Simulation summary

- non-crystalline InGaZnO4, O atom (bonded to 2 Ga and 1 Zn; 3.53 Å from the defect) at interstitial H (charge -1; as H on metal; nearest metals Zn at 1.6 Å, Ga at 1.7 Å, Zn at 3.0 Å, Zn at 3.2 Å and Ga at 3.3 Å): r²SCAN (remark: such values missed their lab check; a learned potential made the glass; usually not the lowest form at this charge) ¹⁷O quadrupole coupling C_Q (eQV_zz/h) 4.10 MHz, electric field gradient asymmetry parameter 0.33